Formula & Space group & System & Theory & Remark & Result \\
\hline
zincblende boron arsenide & - & tungsten interstitial, zero net charge & r2SCAN + T-matrix and Boltzmann transport & this method missed its lab check; rough, as a distortion around the defect is nearly unstable & phonon thermal conductivity at 300 K and a defect density of 1 × 10¹⁷ cm⁻³ 1380 W/m-K; lattice component of the thermal conductivity at 300 K with 1 × 10¹⁸ defects per cm³ 948 W/m-K; κph (T = 300 K, n_def = 1 × 10¹⁹ cm⁻³) 290 W/m-K; lattice contribution to the thermal conductivity at 300 K with 1 × 10²⁰ defects per cm³ 72.4 W/m-K \\
4H-silicon carbide & P63mc, hexagonal & nickel substitutional on silicon, 4H polytype, hexagonal silicon site, q = -2, 2 unpaired spins, without phonon-carrier scattering, defect density 1e20 cm⁻³ & PBEsol (partly with r2SCAN force constants) + T-matrix and Boltzmann transport & the same calculation in r2SCAN missed its lab check on dopants that give free carriers; the defect's scattering is probably a little low; leaves out scattering by the defect's spin or reorientation; from a small supercell, whose images affect the defect strongly; the force constants are rough; sensitive to a small gap between the defect's levels & in-plane (⊥ c) lattice thermal conductivity at 300 K 73.2 W/m-K; c-axis lattice thermal conductivity κL at 300 K 71.3 W/m-K \\
wurtzite InN & P63mc & W on In's site, charge +3, no free-carrier scattering, averaged over directions & r2SCAN + T-matrix and Boltzmann transport & this method missed its lab check on dopants that give free carriers; the defect's scattering is probably a little low & phonon thermal conductivity at 300 K and a defect density of 1 × 10¹⁷ cm⁻³ 117 W/m-K; lattice component of the thermal conductivity at 300 K with 1 × 10¹⁸ defects per cm³ 114 W/m-K; κph (T = 300 K, n_def = 1 × 10¹⁹ cm⁻³) 94.2 W/m-K; lattice contribution to the thermal conductivity at 300 K with 1 × 10²⁰ defects per cm³ 51.0 W/m-K; phonon heat conductivity for 1 × 10²¹ defects per cubic centimeter at 300 K 18.7 W/m-K \\
monoclinic hafnia & - & arsenic substitutional on oxygen, threefold-coordinated O site, charge state +1, As relaxed off-site into an interstitial–vacancy-like configuration, free-carrier scattering neglected, defect concentration 1×10²⁰ cm⁻³, directionally averaged & PBEsol (partly with r2SCAN force constants) + T-matrix and Boltzmann transport & the same calculation in r2SCAN missed its lab check on dopants that give free carriers; the host's anharmonic force constants fit less well than usual & κ_lat at 300 K with the defects modeled as pure mass disorder 12.6 W/m-K \\
bixbyite indium(III) oxide & Ia-3, cubic & nitrogen substitutional on oxygen, q = -1, no scattering by free electrons or holes & PBEsol (partly with r2SCAN force constants) + T-matrix and Boltzmann transport & the same calculation in r2SCAN missed its lab check on dopants that give free carriers; the defect's scattering is probably a little low & phonon thermal conductivity at 300 K and a defect density of 1 × 10¹⁷ cm⁻³ 12.8 W/m-K; lattice component of the thermal conductivity at 300 K with 1 × 10¹⁸ defects per cm³ 12.8 W/m-K; κph (T = 300 K, n_def = 1 × 10¹⁹ cm⁻³) 12.8 W/m-K; lattice contribution to the thermal conductivity at 300 K with 1 × 10²⁰ defects per cm³ 12.6 W/m-K; phonon heat conductivity for 1 × 10²¹ defects per cubic centimeter at 300 K 11.2 W/m-K \\
MgO & Fm-3m & Zr on Mg's site, charge +1, 1 unpaired electron, no free-carrier scattering & r2SCAN + T-matrix and Boltzmann transport & this method missed its lab check on dopants that give free carriers; the defect's scattering is probably a little low; leaves out scattering by the defect's spin or reorientation & phonon thermal conductivity at 300 K and a defect density of 1 × 10¹⁷ cm⁻³ 53.7 W/m-K; lattice component of the thermal conductivity at 300 K with 1 × 10¹⁸ defects per cm³ 53.5 W/m-K; κph (T = 300 K, n_def = 1 × 10¹⁹ cm⁻³) 50.9 W/m-K; lattice contribution to the thermal conductivity at 300 K with 1 × 10²⁰ defects per cm³ 38.6 W/m-K; phonon heat conductivity for 1 × 10²¹ defects per cubic centimeter at 300 K 17.9 W/m-K \\
cassiterite (stannic oxide) & - & magnesium interstitial, charge state +2, free-carrier scattering neglected, defect concentration 1 × 10²⁰ cm⁻³ & HSE06 (partly with r2SCAN force constants) + T-matrix and Boltzmann transport & the same calculation in r2SCAN missed its lab check on dopants that give free carriers; the defect's scattering is probably a little low & in-plane (⊥ c) lattice thermal conductivity at 300 K 27.4 W/m-K; c-axis lattice thermal conductivity κL at 300 K 43.4 W/m-K \\
gallium(III) nitride (GaN) & - & antimony substitutional on gallium, charge state +1, 1 unpaired electron, free-carrier scattering neglected, defect concentration 1×10²⁰ cm⁻³, directionally averaged & r2SCAN + T-matrix and Boltzmann transport & this method missed its lab check on dopants that give free carriers; the defect's scattering is probably a little low; leaves out scattering by the defect's spin or reorientation & LTC at 300 K with the defect modelled solely by changes in interatomic force constants 70.0 W/m-K \\
indium gallium zinc oxide (ZnInGaO4) & R3m, rhombohedral & scandium substitutional on indium, ordered approximant, 1×10²⁶ neutral defects/m³ & HSE06 (partly with r2SCAN force constants) + T-matrix and Boltzmann transport & the same calculation in r2SCAN missed its lab check; the real, disordered material conducts heat much less well & c-axis lattice thermal conductivity κL at 300 K 17.1 W/m-K \\
cubic diamond (carbon) & - & magnesium at a substitutional site, neutral defect with 2 unpaired electrons & r2SCAN + T-matrix and Boltzmann transport & this method missed its lab check; leaves out scattering by the defect's spin or reorientation; rough, as its spin state depends on the k-points; rough, as a distortion around the defect is nearly unstable; sensitive to a small gap between the defect's levels & phonon thermal conductivity at 300 K and a defect density of 1 × 10¹⁷ cm⁻³ 2250 W/m-K; lattice component of the thermal conductivity at 300 K with 1 × 10¹⁸ defects per cm³ 1910 W/m-K; κph (T = 300 K, n_def = 1 × 10¹⁹ cm⁻³) 1050 W/m-K; lattice contribution to the thermal conductivity at 300 K with 1 × 10²⁰ defects per cm³ 270 W/m-K \\
corundum (aluminum oxide) & - & selenium substitutional on oxygen, q = +4, Se relaxed into a vacancy–Se_i-like complex, phonon–electron scattering omitted, n_def = 1 × 10^20 cm^-3 & r2SCAN + T-matrix and Boltzmann transport & this method missed its lab check on dopants that give free carriers; the defect's scattering is probably a little low & in-plane (⊥ c) lattice thermal conductivity at 300 K 22.5 W/m-K; c-axis lattice thermal conductivity κL at 300 K 23.5 W/m-K \\
wurtzite AlN & P63mc & interstitial Fe, charge +3, 1 unpaired electron, no free-carrier scattering, averaged over directions & PBEsol (partly with r2SCAN force constants) + T-matrix and Boltzmann transport & the same calculation in r2SCAN missed its lab check on dopants that give free carriers; the defect's scattering is probably a little low; leaves out scattering by the defect's spin or reorientation & phonon thermal conductivity at 300 K and a defect density of 1 × 10¹⁷ cm⁻³ 312 W/m-K; lattice component of the thermal conductivity at 300 K with 1 × 10¹⁸ defects per cm³ 306 W/m-K; κph (T = 300 K, n_def = 1 × 10¹⁹ cm⁻³) 263 W/m-K; lattice contribution to the thermal conductivity at 300 K with 1 × 10²⁰ defects per cm³ 136 W/m-K; phonon heat conductivity for 1 × 10²¹ defects per cubic centimeter at 300 K 45.2 W/m-K \\
zincblende GeSi & - & rhodium substitutional on silicon, ordered structure, neutral charge state with 1 unpaired electron & HSE06 (partly with r2SCAN force constants) + T-matrix and Boltzmann transport & the same calculation in r2SCAN missed its lab check; leaves out scattering by the defect's spin or reorientation; rough, as its electronic state depends on the k-points; the real, disordered material conducts heat much less well & phonon thermal conductivity at 300 K and a defect density of 1 × 10¹⁷ cm⁻³ 129 W/m-K; lattice component of the thermal conductivity at 300 K with 1 × 10¹⁸ defects per cm³ 112 W/m-K; κph (T = 300 K, n_def = 1 × 10¹⁹ cm⁻³) 70.1 W/m-K; lattice contribution to the thermal conductivity at 300 K with 1 × 10²⁰ defects per cm³ 26.2 W/m-K \\
zincblende boron phosphide & F-43m, cubic & arsenic interstitial, q = +1, no scattering by free electrons or holes & HSE06 (partly with r2SCAN force constants) + T-matrix and Boltzmann transport & the same calculation in r2SCAN missed its lab check on dopants that give free carriers; from a small supercell, whose images affect the defect strongly & phonon thermal conductivity at 300 K and a defect density of 1 × 10¹⁷ cm⁻³ 528 W/m-K; lattice component of the thermal conductivity at 300 K with 1 × 10¹⁸ defects per cm³ 476 W/m-K; κph (T = 300 K, n_def = 1 × 10¹⁹ cm⁻³) 313 W/m-K; lattice contribution to the thermal conductivity at 300 K with 1 × 10²⁰ defects per cm³ 127 W/m-K \\
silicon (Si) & - & selenium at a substitutional site, neutral defects at 1e20 cm⁻³ & r2SCAN + T-matrix and Boltzmann transport & this method missed its lab check; rough, as its electronic state depends on the k-points; sensitive to a small gap between the defect's levels & lattice contribution to thermal conductivity at 300 K including boundary scattering with Lb = 20 nm 12.4 W/m-K; lattice contribution to thermal conductivity at 300 K including boundary scattering with Lb = 100 nm 21.5 W/m-K; lattice contribution to thermal conductivity at 300 K including boundary scattering with Lb = 1000 nm 32.2 W/m-K \\
beta-gallium(III) oxide & - & iron substitutional on gallium, Ga octahedral site, q=+1, 2 unpaired spins, no phonon scattering by free carriers, 1E20 cm-3, average over directions & HSE06 (partly with r2SCAN force constants) + T-matrix and Boltzmann transport & the same calculation in r2SCAN missed its lab check on dopants that give free carriers; leaves out scattering by the defect's spin or reorientation; the change in the bonds probably reaches beyond the atoms calculated & κ_lat at 300 K with the defects modeled as pure mass disorder 16.2 W/m-K \\
gallium antimonide (GaSb) & - & aluminum interstitial, charge state +1, free-carrier scattering neglected, defect concentration 1 × 10²⁰ cm⁻³ & PBEsol (partly with r2SCAN force constants) + T-matrix and Boltzmann transport & the same calculation in r2SCAN missed its lab check on dopants that give free carriers; the defect's scattering is probably a little low; from a small supercell, whose images affect the defect strongly; the host's gap nearly or wholly closes in this functional & lattice contribution to thermal conductivity at 300 K including boundary scattering with Lb = 20 nm 3.09 W/m-K; lattice contribution to thermal conductivity at 300 K including boundary scattering with Lb = 100 nm 5.92 W/m-K; lattice contribution to thermal conductivity at 300 K including boundary scattering with Lb = 1000 nm 11.4 W/m-K \\
zinc(II) oxide (ZnO) & - & chromium substitutional on zinc, orientation-averaged, defect charge +2, spin moment 2 μB, neglecting scattering by free electrons and holes & HSE06 (partly with r2SCAN force constants) + T-matrix and Boltzmann transport & the same calculation in r2SCAN missed its lab check on dopants that give free carriers; the defect's scattering is probably a little low; leaves out scattering by the defect's spin or reorientation & phonon thermal conductivity at 300 K and a defect density of 1 × 10¹⁷ cm⁻³ 54.1 W/m-K; lattice component of the thermal conductivity at 300 K with 1 × 10¹⁸ defects per cm³ 53.9 W/m-K; κph (T = 300 K, n_def = 1 × 10¹⁹ cm⁻³) 52.0 W/m-K; lattice contribution to the thermal conductivity at 300 K with 1 × 10²⁰ defects per cm³ 40.6 W/m-K; phonon heat conductivity for 1 × 10²¹ defects per cubic centimeter at 300 K 19.9 W/m-K \\
zinc(II) selenide (ZnSe) & - & phosphorus substitutional on selenium, charge state -1, free-carrier scattering neglected, defect concentration 1 × 10²⁰ cm⁻³ & PBEsol (partly with r2SCAN force constants) + T-matrix and Boltzmann transport & the same calculation in r2SCAN missed its lab check on dopants that give free carriers; the defect's scattering is probably a little low & lattice contribution to thermal conductivity at 300 K including boundary scattering with Lb = 20 nm 3.55 W/m-K; lattice contribution to thermal conductivity at 300 K including boundary scattering with Lb = 100 nm 7.01 W/m-K; lattice contribution to thermal conductivity at 300 K including boundary scattering with Lb = 1000 nm 12.3 W/m-K \\
beta-silicon nitride & - & sodium interstitial, charge state +1, free-carrier scattering neglected, defect concentration 1 × 10²⁰ cm⁻³ & r2SCAN + T-matrix and Boltzmann transport & this method missed its lab check on dopants that give free carriers; the defect's scattering is probably a little low; this method makes the pure crystal's conductivity far too high; rough, as an atom is too loosely held to be harmonic & in-plane (⊥ c) lattice thermal conductivity at 300 K 104 W/m-K; c-axis lattice thermal conductivity κL at 300 K 240 W/m-K \\
germanium (Ge) & - & iridium at a substitutional site, neutral charge state, 1 unpaired electron, defect concentration 1 × 10²⁰ cm⁻³ & PBEsol (partly with r2SCAN force constants) + T-matrix and Boltzmann transport & the same calculation in r2SCAN missed its lab check; leaves out scattering by the defect's spin or reorientation; from a small supercell, whose images affect the defect strongly; the host's gap nearly or wholly closes in this functional; sensitive to a small gap between the defect's levels & κ_lat at 300 K with the defects modeled as pure mass disorder 34.4 W/m-K; LTC at 300 K with the defect modelled solely by changes in interatomic force constants 29.6 W/m-K \\
aluminum arsenide (AlAs) & - & chromium substitutional on aluminum, 1 × 10^20 defects per cm^3, each with charge -1 and 4 unpaired electrons, no phonon scattering by free carriers & HSE06 (partly with r2SCAN force constants) + T-matrix and Boltzmann transport & the same calculation in r2SCAN missed its lab check on dopants that give free carriers; leaves out scattering by the defect's spin or reorientation; from a small supercell, whose images affect the defect strongly; the force constants are rough & κ_lat at 300 K with the defects modeled as pure mass disorder 80.1 W/m-K \\
indium(III) phosphide (InP) & - & boron substitutional on phosphorus, 1×10^20 uncharged defects per cm³, each with 2 unpaired electrons & r2SCAN + T-matrix and Boltzmann transport & this method missed its lab check; leaves out scattering by the defect's spin or reorientation; rough, as its electronic state depends on the k-points; sensitive to a small gap between the defect's levels & κ_lat at 300 K with the defects modeled as pure mass disorder 60.2 W/m-K; LTC at 300 K with the defect modelled solely by changes in interatomic force constants 16.9 W/m-K \\
zinc telluride (ZnTe) & - & phosphorus substitutional on zinc, charge state +1, free-carrier scattering neglected, defect concentration 1 × 10²⁰ cm⁻³ & HSE06 (partly with r2SCAN force constants) + T-matrix and Boltzmann transport & the same calculation in r2SCAN missed its lab check on dopants that give free carriers; the defect's scattering is probably a little low; from a small supercell, whose images affect the defect strongly & lattice contribution to thermal conductivity at 300 K including boundary scattering with Lb = 20 nm 2.09 W/m-K; lattice contribution to thermal conductivity at 300 K including boundary scattering with Lb = 100 nm 3.48 W/m-K; lattice contribution to thermal conductivity at 300 K including boundary scattering with Lb = 1000 nm 4.95 W/m-K \\